Simulation summary

cubic SZn, Zn-site Be (Be_Zn) by HSE06 => d_min(Be–S), q = 0 2.16 Å, off-center displacement of Be (charge state 0) 0.01 Å